{"formula": "Fr₂Ti₂O₅", "sg": "C2/m, monoclinic", "xc": "r2SCAN+U", "3d-projected electron count per Ti site in the occupied bands": 2.0, "titanium 3d band centre (filled states only, valence band top at zero) [eV]": -2.13, "2p-projected electron count per O site in the occupied bands": 5.0, "oxygen 2p band centre (filled states only, valence band top at zero) [eV]": -1.47}
{"formula": "Sr₂CuZn₄Ge₃", "sg": "P-4m2, tetragonal", "xc": "DFT (r2SCAN)", "3d-projected electron count per Cu site in the occupied bands": 9.8, "Cu 3d-band center vs. EF (occupied states) [eV]": -2.85, "3d-projected electron count per Zn site in the occupied bands": 10, "Zn 3d-band center vs. EF (occupied states) [eV]": -7.62, "4s-projected electron count per Ge site in the occupied bands": 1.7, "Ge 4s-band center vs. EF (occupied states) [eV]": -8.71}
{"formula": "Sr₃Ni₂Cu₄P₆", "sg": "Immm, orthorhombic", "xc": "DFT (r2SCAN)", "3d-projected electron count per Ni site in the occupied bands": 8.9, "Ni 3d-band center vs. EF (occupied states) [eV]": -2.10, "3d-projected electron count per Cu site in the occupied bands": 9.7, "Cu 3d-band center vs. EF (occupied states) [eV]": -3.60, "3p-projected electron count per P site in the occupied bands": 4.2, "P 3p-band center vs. EF (occupied states) [eV]": -3.82}
{"formula": "Fr2NaSbBr6", "sg": "Fm-3m", "xc": "r2SCAN+rVV10", "5s-projected electron count per Sb site in the occupied bands": 2.0, "antimony 5s band centre (filled states only, valence band top at zero) [eV]": -7.39, "5p-projected electron count per Sb site in the occupied bands": 2.1, "4p-projected electron count per Br site in the occupied bands": 5.6, "bromine 4p band centre (filled states only, valence band top at zero) [eV]": -1.81}
{"formula": "CuSbSe", "sg": "Pnma, orthorhombic", "xc": "DFT (r2SCAN)", "4p-projected electron count per Se site in the occupied bands": 4.7, "Se 4p-band center vs. EF (occupied states) [eV]": -4.13}
{"formula": "RbScGeSe₃", "sg": "P2₁/m, monoclinic", "xc": "r2SCAN+rVV10", "4p-projected electron count per Rb site in the occupied bands": 6.0, "rubidium 4p band centre (filled states only, valence band top at zero) [eV]": -11.39, "3d-projected electron count per Sc site in the occupied bands": 1.6, "4s-projected electron count per Ge site in the occupied bands": 1.6, "germanium 4s band centre (filled states only, valence band top at zero) [eV]": -7.53, "4p-projected electron count per Ge site in the occupied bands": 2.2}
{"formula": "LaZn₃Ge", "sg": "Cmcm, orthorhombic", "xc": "DFT (r2SCAN)", "5d-projected electron count per La site in the occupied bands": 2.7, "La 5d-band center vs. EF (occupied states) [eV]": -2.33, "4f-projected electron count per La site in the occupied bands": 0.2, "La 4f-band center vs. EF (occupied states) [eV]": -1.68, "3d-projected electron count per Zn site in the occupied bands": 9.9, "Zn 3d-band center vs. EF (occupied states) [eV]": -7.58}
{"formula": "Sr2UNpS6", "sg": "P21/c", "xc": "r2SCAN+rVV10", "3p-projected electron count per S site in the occupied bands": 4.7, "sulfur 3p band centre (filled states only, valence band top at zero) [eV]": -2.69}
{"formula": "NbVMn₂", "sg": "Pmma, orthorhombic", "xc": "DFT (r2SCAN)", "4d-projected electron count per Nb site in the occupied bands": 4.4, "Nb 4d-band center vs. EF (occupied states) [eV]": -2.48, "3d-projected electron count per V site in the occupied bands": 3.9, "V 3d-band center vs. EF (occupied states) [eV]": -1.87, "3d-projected electron count per Mn site in the occupied bands": 5.8, "Mn 3d-band center vs. EF (occupied states) [eV]": -2.31}
{"formula": "RhIrZn₄Ge₂", "sg": "P-6m2, hexagonal", "xc": "DFT (r2SCAN)", "4s-projected electron count per Ge site in the occupied bands": 1.5, "Ge 4s-band center vs. EF (occupied states) [eV]": -9.50, "4p-projected electron count per Ge site in the occupied bands": 3.3, "Ge 4p-band center vs. EF (occupied states) [eV]": -4.10}
{"formula": "Na3Ga3Te2O12", "sg": "Ia-3d", "xc": "DFT (r2SCAN)", "4s-projected electron count per Ga site in the occupied bands": 0.5, "gallium 4s band centre (filled states only, valence band top at zero) [eV]": -5.79, "4p-projected electron count per Ga site in the occupied bands": 0.8, "gallium 4p band centre (filled states only, valence band top at zero) [eV]": -3.51, "5s-projected electron count per Te site in the occupied bands": 0.7, "tellurium 5s band centre (filled states only, valence band top at zero) [eV]": -9.29}
{"formula": "K₂SrOsO₆", "sg": "I4/m, tetragonal", "xc": "DFT (r2SCAN)", "3p-projected electron count per K site in the occupied bands": 6.0, "potassium 3p band centre (filled states only, valence band top at zero) [eV]": -11.91, "5d-projected electron count per Os site in the occupied bands": 4.6, "osmium 5d band centre (filled states only, valence band top at zero) [eV]": -5.42, "2p-projected electron count per O site in the occupied bands": 4.9, "oxygen 2p band centre (filled states only, valence band top at zero) [eV]": -1.92}
{"formula": "LaScIr", "sg": "Pnma, orthorhombic", "xc": "DFT (r2SCAN)", "5d-projected electron count per La site in the occupied bands": 2.4, "La 5d-band center vs. EF (occupied states) [eV]": -2.15, "4f-projected electron count per La site in the occupied bands": 0.2, "La 4f-band center vs. EF (occupied states) [eV]": -2.10, "3d-projected electron count per Sc site in the occupied bands": 1.7, "Sc 3d-band center vs. EF (occupied states) [eV]": -1.97}
{"formula": "C8H18Cl2N6O4Pt", "sg": "P-1", "xc": "r2SCAN+rVV10", "5d-projected electron count per Pt site in the occupied bands": 8.5, "platinum 5d band centre (filled states only, valence band top at zero) [eV]": -1.61, "2p-projected electron count per C site in the occupied bands": 2.4, "carbon 2p band centre (filled states only, valence band top at zero) [eV]": -6.39, "2p-projected electron count per O site in the occupied bands": 4.8, "oxygen 2p band centre (filled states only, valence band top at zero) [eV]": -4.15}
{"formula": "Ba3Rh2RuO9", "sg": "R3m", "xc": "DFT (r2SCAN)", "2p-projected electron count per O site in the occupied bands": 5.0, "oxygen 2p band centre (filled states only, valence band top at zero) [eV]": -3.58}
{"formula": "Mg4Ga2Sn3", "sg": "P-1", "xc": "DFT (r2SCAN)", "4s-projected electron count per Ga site in the occupied bands": 1.6, "Ga 4s-band center vs. EF (occupied states) [eV]": -5.74, "4p-projected electron count per Ga site in the occupied bands": 2.6, "Ga 4p-band center vs. EF (occupied states) [eV]": -3.08, "5s-projected electron count per Sn site in the occupied bands": 1.6, "Sn 5s-band center vs. EF (occupied states) [eV]": -7.31}
{"formula": "MgGaRhO₄", "sg": "Imma, orthorhombic", "xc": "DFT (r2SCAN)", "4s-projected electron count per Ga site in the occupied bands": 0.5, "gallium 4s band centre (filled states only, valence band top at zero) [eV]": -7.40, "4p-projected electron count per Ga site in the occupied bands": 0.7, "gallium 4p band centre (filled states only, valence band top at zero) [eV]": -5.49, "4d-projected electron count per Rh site in the occupied bands": 7.3, "rhodium 4d band centre (filled states only, valence band top at zero) [eV]": -2.54}
{"formula": "C24H20N2O10", "sg": "P1", "xc": "r2SCAN+rVV10", "2p-projected electron count per C site in the occupied bands": 2.6, "carbon 2p band centre (filled states only, valence band top at zero) [eV]": -5.04, "1s-projected electron count per H site in the occupied bands": 0.6, "hydrogen 1s band centre (filled states only, valence band top at zero) [eV]": -6.02, "2p-projected electron count per O site in the occupied bands": 4.7, "oxygen 2p band centre (filled states only, valence band top at zero) [eV]": -3.26}
{"formula": "MoGa12Al6", "sg": "R-3", "xc": "DFT (r2SCAN)", "4d-projected electron count per Mo site in the occupied bands": 5.7, "Mo 4d-band center vs. EF (occupied states) [eV]": -2.54, "4s-projected electron count per Ga site in the occupied bands": 1.1, "Ga 4s-band center vs. EF (occupied states) [eV]": -6.18, "4p-projected electron count per Ga site in the occupied bands": 2.0, "Ga 4p-band center vs. EF (occupied states) [eV]": -4.00}
{"formula": "Mo₅Pt₃", "sg": "Cmmm, orthorhombic", "xc": "DFT (r2SCAN)", "4d-projected electron count per Mo site in the occupied bands": 5.2, "Mo 4d-band center vs. EF (occupied states) [eV]": -2.73, "5d-projected electron count per Pt site in the occupied bands": 8.8, "Pt 5d-band center vs. EF (occupied states) [eV]": -4.34}
{"formula": "Li₅AlCl₈", "sg": "Cmmm, orthorhombic", "xc": "DFT (r2SCAN)", "3p-projected electron count per Al site in the occupied bands": 1.6, "3p-projected electron count per Cl site in the occupied bands": 5.6, "chlorine 3p band centre (filled states only, valence band top at zero) [eV]": -1.40}
{"formula": "DyZn", "sg": "Pm-3m, cubic", "xc": "DFT (r2SCAN)", "5d-projected electron count per Dy site in the occupied bands": 2.6, "Dy 5d-band center vs. EF (occupied states) [eV]": -1.83, "3d-projected electron count per Zn site in the occupied bands": 9.9, "Zn 3d-band center vs. EF (occupied states) [eV]": -7.23}
{"formula": "CsNdS₂", "sg": "P6₃/mmc, hexagonal", "xc": "r2SCAN+rVV10", "5p-projected electron count per Cs site in the occupied bands": 6.0, "cesium 5p band centre (filled states only, valence band top at zero) [eV]": -7.69, "5d-projected electron count per Nd site in the occupied bands": 1.8, "3p-projected electron count per S site in the occupied bands": 4.9, "sulfur 3p band centre (filled states only, valence band top at zero) [eV]": -1.13}
{"formula": "NaInNpBr6", "sg": "P-31c", "xc": "r2SCAN+U", "4p-projected electron count per Br site in the occupied bands": 5.3, "bromine 4p band centre (filled states only, valence band top at zero) [eV]": -2.26}